Calculated properties

We ran HSE12 on Zn6TiZr5 (space group Cmmm, orthorhombic) and found that its near-Fermi-level density of states (DOS, window half-width ≈ 0.4 eV) is 0.272 states/eV per atom.